Simulation summary

Within r2SCAN, Zr4NbN4 (I4/m) is found to have a reflectance (450 nm) of 58 %, a reflectance (550 nm) of 64 %, a reflectance (633 nm) of 64 % and a reflectance (650 nm) of 63 %. Within r2SCAN+rVV10, Hg2PaCl5 (I4/mmm) is found to have a reflectance (450 nm) of 15 %, a reflectance (550 nm) of 38 %, a reflectance (633 nm) of 39 % and a reflectance (650 nm) of 39 %. Within r2SCAN, C49 TiSi2 (Cmcm) is found to have a reflectance (450 nm) of 50 %, a reflectance (550 nm) of 51 %, a reflectance (633 nm) of 53 % and a reflectance (650 nm) of 53 %. Within r2SCAN, La2Ir3AuSi4 (P-4m2) is found to have a reflectance (450 nm) of 35 %, a reflectance (550 nm) of 45 %, a reflectance (633 nm) of 50 % and a reflectance (650 nm) of 52 %. Hf4GeC2As (P-6m2) was studied in r2SCAN, where its reflectance (450 nm) equals 48 %, its reflectance (550 nm) equals 49 %, its reflectance (633 nm) equals 55 % and its reflectance (650 nm) equals 56 %. RhIr2Sn4 (C2/m) was studied in r2SCAN, where its reflectance (450 nm) equals 44 %, its reflectance (550 nm) equals 51 %, its reflectance (633 nm) equals 52 % and its reflectance (650 nm) equals 52 %. Within r2SCAN, Pt6GaSn (I-42m) is found to have a reflectance (450 nm) of 62 %, a reflectance (550 nm) of 64 %, a reflectance (633 nm) of 63 % and a reflectance (650 nm) of 62 %. BaSr2Au2 (P21/m) was studied in r2SCAN, where its reflectance (450 nm) equals 41 %, its reflectance (550 nm) equals 59 %, its reflectance (633 nm) equals 62 % and its reflectance (650 nm) equals 64 %. Nb5Cu4Si4 (I4/m) was studied in r2SCAN, where its reflectance (450 nm) equals 48 %, its reflectance (550 nm) equals 50 %, its reflectance (633 nm) equals 52 % and its reflectance (650 nm) equals 52 %. Pd15PtZn4 (P4/mmm) was studied in r2SCAN, where its reflectance (450 nm) equals 62 %, its reflectance (550 nm) equals 64 %, its reflectance (633 nm) equals 67 % and its reflectance (650 nm) equals 68 %. Mg2Zn17 (R-3m) was studied in r2SCAN, where its reflectance (450 nm) equals 80 %, its reflectance (550 nm) equals 79 %, its reflectance (633 nm) equals 78 % and its reflectance (650 nm) equals 78 %. ScRhIrGa (Pmmm) was studied in r2SCAN, where its reflectance (450 nm) equals 52 %, its reflectance (550 nm) equals 51 %, its reflectance (633 nm) equals 48 % and its reflectance (650 nm) equals 49 %. Ba2Sr2PdAu2 (C2/m) was studied in r2SCAN, where its reflectance (450 nm) equals 26 %, its reflectance (550 nm) equals 50 %, its reflectance (633 nm) equals 52 % and its reflectance (650 nm) equals 52 %. Within r2SCAN, V2RuB2 (Cmmm) is found to have a reflectance (450 nm) of 56 %, a reflectance (550 nm) of 56 %, a reflectance (633 nm) of 57 % and a reflectance (650 nm) of 57 %. Within r2SCAN, Ti2Pt3Cu2 (C2/m) is found to have a reflectance (450 nm) of 53 %, a reflectance (550 nm) of 52 %, a reflectance (633 nm) of 52 % and a reflectance (650 nm) of 52 %. KAgZrTeSe2 (P2_1/m) was studied in r2SCAN+rVV10, where its reflectance (450 nm) equals 34 %, its reflectance (550 nm) equals 36 %, its reflectance (633 nm) equals 32 % and its reflectance (650 nm) equals 31 %. Ba3Ag2Sn4 (C2/m) was studied in r2SCAN, where its reflectance (450 nm) equals 39 %, its reflectance (550 nm) equals 41 %, its reflectance (633 nm) equals 44 % and its reflectance (650 nm) equals 44 %. Within r2SCAN, Ag4Ga (I4/m) is found to have a reflectance (450 nm) of 70 %, a reflectance (550 nm) of 73 %, a reflectance (633 nm) of 80 % and a reflectance (650 nm) of 81 %. Within r2SCAN, Ru2TaSn (I4/mmm) is found to have a reflectance (450 nm) of 56 %, a reflectance (550 nm) of 50 %, a reflectance (633 nm) of 47 % and a reflectance (650 nm) of 46 %. Pt3GeBi5 (P31m) was studied in r2SCAN+rVV10, where its reflectance (450 nm) equals 63 %, its reflectance (550 nm) equals 64 %, its reflectance (633 nm) equals 60 % and its reflectance (650 nm) equals 60 %. AlB2-type GdB2 was studied in r2SCAN, where its reflectance (450 nm) equals 38 %, its reflectance (550 nm) equals 36 %, its reflectance (633 nm) equals 38 % and its reflectance (650 nm) equals 38 %. Within r2SCAN, Ho4Rh7Ge6 (Im-3m) is found to have a reflectance (450 nm) of 45 %, a reflectance (550 nm) of 56 %, a reflectance (633 nm) of 56 % and a reflectance (650 nm) of 56 %. TmCoGe2 (Cmcm) was studied in r2SCAN, where its reflectance (450 nm) equals 41 %, its reflectance (550 nm) equals 38 %, its reflectance (633 nm) equals 42 % and its reflectance (650 nm) equals 43 %. Within r2SCAN, ordered In0.5Ga1.5Sn (Cmcm) is found to have a reflectance (450 nm) of 81 %, a reflectance (550 nm) of 80 %, a reflectance (633 nm) of 79 % and a reflectance (650 nm) of 80 %.